second intermediate in the aqueous cleavage of the Si-N bond of Si(OSiH3)2(OH)-NHSiH3 (a cluster model of silicon oxynitride) by HF, 3 further explicit waters, etchant at 1 mol/L, associative path; at this point: adduct by B3LYP-D4/C-PCM => internuclear distance of the scissile Si–N bond to the leaving group 1.960 Å, internuclear separation R(Si–F) of the new bond 1.715 Å, angle subtended at the central atom by the added group and the leaving group 178 degrees
first transition state in the aqueous cleavage of the Si-N bond of Si(NH2)(OH)2-N(SiH3)2 (a cluster model of silicon nitride) by water, 3 further explicit waters, in pure water, associative path; at this point: Si-O forms and 2 H transfers by B3LYP-D4/C-PCM => internuclear distance of the scissile Si–N bond to the leaving group 1.750 Å, imaginary frequency (absolute value) 1075 cm-1, silicon–oxygen separation along the forming bond 1.947 Å, forming bond–leaving group bond angle 93 degrees
gaseous Si(NMe2)4 by PBE0-D3(BJ) => Si-N bond length (central atom to ligand) 1.720 Å, IAO net atomic charge on the central silicon atom 1.48 e, QTAIM charge on the central Si 3.15 e
fourth intermediate in the aqueous cleavage of the Si-N bond of SiF3-N(SiH3)2 (a cluster model of silicon nitride) by water (helped by HF), 3 further explicit waters, etchant at 1 mol/L, associative path; at this point: adduct by B3LYP-D4/C-PCM => internuclear distance of the scissile Si–N bond to the leaving group 2.022 Å, internuclear separation R(Si–O) of the new bond 1.762 Å, angle subtended at the central atom by the added group and the leaving group 88 degrees
Si(CH₃)₂(NH₂)-NHSiH₃ cluster model of SiCN at the first transition state of silicon–nitrogen bond scission by HF₂⁻ in water, 3 further explicit waters, etchant at 1 mol/L, associative path; at this point: Si-F forms by B3LYP-D4/C-PCM => internuclear distance of the scissile Si–N bond to the leaving group 1.726 Å, imaginary frequency (absolute value) 140 cm-1, silicon–fluorine separation along the forming bond 2.234 Å, forming bond–leaving group bond angle 80 degrees
the third transition state in the aqueous cleavage of the Si-N bond of SiF3-NHSiH3 (a cluster model of silicon nitride) by water (helped by H3PO4), 3 further explicit waters, etchant at 1 mol/L, associative path; at this point: Si-O forms by B3LYP-D4/C-PCM => internuclear distance of the scissile Si–N bond to the leaving group 1.921 Å, imaginary frequency (absolute value) 84 cm-1, silicon–oxygen separation along the forming bond 2.874 Å, forming bond–leaving group bond angle 91 degrees
the second intermediate in the aqueous cleavage of the Si-N bond of Si(NH2)3-NHSiH3 (a cluster model of silicon nitride) by HO2⁻ (keeping its O-O bond), 3 further explicit waters, etchant at 1 mol/L, associative path; at this point: adduct by B3LYP-D4/C-PCM => internuclear distance of the scissile Si–N bond to the leaving group 2.186 Å, internuclear separation R(Si–O) of the new bond 1.708 Å, angle subtended at the central atom by the added group and the leaving group 85 degrees
the first transition state in the aqueous cleavage of the Si-N bond of Si(OH)3-N(SiH3)2 (a cluster model of silicon nitride) by H2SO4, 3 further explicit waters, etchant at 1 mol/L, its parts already together, associative path; at this point: Si-O forms and H transfer by B3LYP-D4/C-PCM => internuclear distance of the scissile Si–N bond to the leaving group 1.864 Å, imaginary frequency (absolute value) 81 cm-1, silicon–oxygen separation along the forming bond 2.245 Å, forming bond–leaving group bond angle 177 degrees
the first transition state in the aqueous cleavage of the Si-N bond of Si(NH2)3-NHCH3 (a cluster model of SiCN) by HF, 3 further explicit waters, etchant at 1 mol/L, associative path; at this point: Si-F forms by B3LYP-D4/C-PCM => internuclear distance of the scissile Si–N bond to the leaving group 1.880 Å, imaginary frequency (absolute value) 161 cm-1, silicon–fluorine separation along the forming bond 2.310 Å, forming bond–leaving group bond angle 76 degrees
first intermediate in the aqueous cleavage of the Si-N bond of Si(NH2)2-NH in the ring Si(NH2)2NH(SiH2NH)2 (a cluster model of silicon nitride) by OH⁻, 3 further explicit waters, etchant at 1 mol/L, associative path; at this point: adduct by B3LYP-D4/C-PCM => internuclear distance of the scissile Si–N bond to the leaving group 1.877 Å, internuclear separation R(Si–O) of the new bond 1.841 Å, angle subtended at the central atom by the added group and the leaving group 178 degrees
second intermediate in the aqueous cleavage of the Si-N bond of Si(NH2)3-NH2 (a cluster model of silicon nitride) by water (helped by H2PO4⁻), 3 further explicit waters, etchant at 1 mol/L, associative path; at this point: adduct by B3LYP-D4/C-PCM => internuclear distance of the scissile Si–N bond to the leaving group 1.945 Å, internuclear separation R(Si–O) of the new bond 1.661 Å, angle subtended at the central atom by the added group and the leaving group 91 degrees
second transition state in the aqueous cleavage of the Si-N bond of Si(NH2)2(OH)-NHSiH3 (a cluster model of silicon nitride) by water (helped by acetic acid), 3 further explicit waters, etchant at 1 mol/L, associative path; at this point: H transfer by B3LYP-D4/C-PCM => internuclear distance of the scissile Si–N bond to the leaving group 1.736 Å, imaginary frequency (absolute value) 654 cm-1
first transition structure in the reaction where HF cleaves the Si–N bond of SiF₃–NHSiH₃ (a molecular model of silicon nitride) in water, 3 further explicit waters, etchant at 1 mol/L, associative path; at this point: Si-F forms and 2 H transfers by B3LYP-D4/C-PCM => internuclear distance of the scissile Si–N bond to the leaving group 1.689 Å, imaginary frequency (absolute value) 168 cm-1, silicon–fluorine separation along the forming bond 2.357 Å, forming bond–leaving group bond angle 80 degrees
transition state of the gas-phase reaction Si(CH3)3(N(CH3)2) + SiH(OSiH3)3 → SiH(CH3)3 + Si(OSiH3)3(N(CH3)2), singlet path; second reactant: a molecular model of a hydride; surface modeled: silica by ωB97X-D3(BJ) => interatomic distance R(Si-N) of the incipient bond 1.82 Å, MBO(Si···N) for the bond being formed 0.86
second transition state in the aqueous cleavage of the Si-N bond of Si(SiH3)(NH2)2-NHSiH3 (a cluster model of silicon-rich nitride) by H3PO4, 3 further explicit waters, etchant at 1 mol/L, associative path; at this point: 2 H transfers by B3LYP-D4/C-PCM => internuclear distance of the scissile Si–N bond to the leaving group 1.731 Å, imaginary frequency (absolute value) 552 cm-1
gas-phase reaction Si(CH3)3(N(CH3)2) + cyclo[OSiH2OSiH2OSiH2OSiH2] → Si(CH3)3(OSiH2OSiH2OSiH2OSiH2N(CH3)2), second reactant: a molecular model of a siloxane ring of four Si; surface modeled: silica by ωB97X-D3(BJ) => internuclear distance R(Si-N) of the ruptured bond in the reaction product 4.72 Å, Si–N Mayer bond order in the product (broken bond) 0.00, distance between the newly bonded Si and O atoms in the product 1.66 Å, Mayer's bond order for the new silicon-oxygen bond in the reaction product 1.02, distance between the newly bonded Si and N atoms in the product 1.70 Å, Mayer's bond order for the new silicon-nitrogen bond in the reaction product 1.21
first transition state in the aqueous cleavage of the Si-N bond of Si(OH)-NH at a corner of the cage Si4(NH)6, whose other corners bear H (a cluster model of silicon nitride) by acid hydrolysis with H3O⁺, 3 further explicit waters, etchant at 1 mol/L, associative path; at this point: Si-O forms by B3LYP-D4/C-PCM => internuclear distance of the scissile Si–N bond to the leaving group 1.912 Å, imaginary frequency (absolute value) 98 cm-1, silicon–oxygen separation along the forming bond 2.447 Å, forming bond–leaving group bond angle 178 degrees
the gas-phase reaction Si(CH3)2(N(CH3)2)2 + cyclo[OSiH2OSiH2] → Si(CH3)2(N(CH3)2)(OSiH2OSiH2N(CH3)2), second reactant: a molecular model of a siloxane ring of two Si; surface modeled: silica by ωB97X-D3(BJ) => internuclear distance R(Si-N) of the ruptured bond in the reaction product 5.64 Å, Si–N Mayer bond order in the product (broken bond) 0.00, distance between the newly bonded Si and O atoms in the product 1.65 Å, Mayer's bond order for the new silicon-oxygen bond in the reaction product 1.10, distance between the newly bonded Si and N atoms in the product 1.71 Å, Mayer's bond order for the new silicon-nitrogen bond in the reaction product 1.19
second transition state in the aqueous cleavage of the Si-N bond of Si(NH2)2(OH)-NHSiH3 (a cluster model of silicon nitride) by HO2⁻ (keeping its O-O bond), 3 further explicit waters, etchant at 1 mol/L, associative path; at this point: H transfer by B3LYP-D4/C-PCM => internuclear distance of the scissile Si–N bond to the leaving group 1.914 Å, imaginary frequency (absolute value) 844 cm-1
third transition state in the aqueous cleavage of the Si-N bond of SiF3-NHSiH3 (a cluster model of silicon nitride) by F⁻ with NH4⁺, 3 further explicit waters, etchant at 1 mol/L, its parts already together, associative path; at this point: H transfer by B3LYP-D4/C-PCM => internuclear distance of the scissile Si–N bond to the leaving group 1.865 Å, imaginary frequency (absolute value) 1088 cm-1
the second intermediate in the aqueous cleavage of the Si-N bond of Si(NH2)3-NHBH2 (a cluster model of SiBN) by water, 3 further explicit waters, in pure water, associative path; at this point: adduct by B3LYP-D4/C-PCM => internuclear distance of the scissile Si–N bond to the leaving group 1.869 Å
first transition state in the aqueous cleavage of the Si-N bond of Si(OH)3-NHCH3 (a cluster model of SiCN) by acid hydrolysis with H3O⁺, 3 further explicit waters, etchant at 1 mol/L, associative path; at this point: Si-O forms by B3LYP-D4/C-PCM => internuclear distance of the scissile Si–N bond to the leaving group 1.877 Å, imaginary frequency (absolute value) 146 cm-1, silicon–oxygen separation along the forming bond 2.305 Å, forming bond–leaving group bond angle 175 degrees
fourth transition state in the aqueous cleavage of the Si-N bond of Si(NH2)F2-NH2 (a cluster model of silicon nitride) by HF, 3 further explicit waters, etchant at 1 mol/L, associative path; at this point: Si-F forms by B3LYP-D4/C-PCM => internuclear distance of the scissile Si–N bond to the leaving group 1.912 Å, imaginary frequency (absolute value) 148 cm-1, silicon–fluorine separation along the forming bond 2.640 Å, forming bond–leaving group bond angle 88 degrees
eighth transition state in the aqueous cleavage of the Si-N bond of Si(NH2)2F-NHSiH3 (a cluster model of silicon nitride) by NH2OH (by its O), 3 further explicit waters, etchant at 1 mol/L, associative path; at this point: Si-N breaks by B3LYP-D4/C-PCM => internuclear distance of the scissile Si–N bond to the leaving group 2.653 Å, imaginary frequency (absolute value) 86 cm-1